Simulation summary

* bare (111)-oriented silver surface, ordered monolayer of the thiol C11H25NS (R-SH → RS* + ½ H2, R = 11-aminoundecyl), surface density 5.56 molecules per nm², 2 in each cell: optB88-vdW on rev-vdW-DF2 geometries (remark: this kind of calculation missed its lab check; without the metal adatoms that real thiolates bind; such changes were mostly too negative; noisy by about 0.05 eV) WF shift vs. uncoated substrate -1.23 eV